First-principles data

[DFT-r2SCAN] Cu₂Al₂SeSTe₂ (C2): reciprocal of the direction-averaged inverse hole effective mass = 0.400 m_e
[DFT-r2SCAN] AgCuGa₂O₄ (P6̄m2) (remark: doubtful): reciprocal of the direction-averaged inverse hole effective mass = 4.801 m_e
[N12] CdMg₇S₅Se₃ (P3m1): reciprocal of the direction-averaged inverse hole effective mass = 0.775 m_e
[DFT-PBEsol] ScAlPAs (Cm): reciprocal of the direction-averaged inverse hole effective mass = 1.238 m_e, G_Hill = 10.68 GPa, Hill-averaged Young's modulus = 30.47 GPa, Poisson's ratio (Voigt–Reuss–Hill average) = 0.426, polycrystalline longitudinal sound velocity = 5.188 km s⁻¹
[TASK] CdAlPSe (R3m): reciprocal of the direction-averaged inverse hole effective mass = 0.404 m_e
[GLLB-SC] BeZn₃S₂Se₂ (Amm2): reciprocal of the direction-averaged inverse hole effective mass = 0.407 m_e
[DFT-HSE06] SrS₃ (P4̄2₁m): reciprocal of the direction-averaged inverse hole effective mass = 1.333 m_e
[DFT-r2SCAN] ordered Cs₂S₀.₅Se₀.₅ (R3̄m) (remark: doubtful): reciprocal of the direction-averaged inverse hole effective mass = 2.273 m_e
[DFT-r2SCAN] ScCd₂BiO₆ (R3): reciprocal of the direction-averaged inverse hole effective mass = 2.643 m_e
[DFT (LDA)] KRbCdSnCl₆ (R3): reciprocal of the direction-averaged inverse hole effective mass = 0.806 m_e, highest Gamma-point phonon wavenumber of the calculated cell = 266.3 cm⁻¹
[DFT-PBEsol] AgBO₂ (Cc): reciprocal of the direction-averaged inverse hole effective mass = 0.912 m_e, G_Hill = 11.69 GPa, Hill-averaged Young's modulus = 30.52 GPa, Poisson's ratio (Voigt–Reuss–Hill average) = 0.305, polycrystalline longitudinal sound velocity = 3.082 km s⁻¹
[r²SCAN+SOC] In₃GaP₃Sb (Pmm2) (remark: doubtful: the gap is so narrow that the bands may be inverted): reciprocal of the direction-averaged inverse hole effective mass = 0.086 m_e
[r²SCAN+D3(BJ)] AgAuBr4 (C2/c): reciprocal of the direction-averaged inverse hole effective mass = 1.004 m_e, highest Gamma-point phonon wavenumber of the calculated cell = 240.3 cm⁻¹
[GAM] Cs₅CuO₂Te (P4/mmm) (remark: doubtful): reciprocal of the direction-averaged inverse hole effective mass = 2.498 m_e
[DFT-r2SCAN] Rb₂SCl₄I₂ (I4/mmm): reciprocal of the direction-averaged inverse hole effective mass = 0.253 m_e
[rev-vdW-DF2] Ba₂Cu₂O₃ (C2/m) (remark: doubtful): reciprocal of the direction-averaged inverse hole effective mass = 3.908 m_e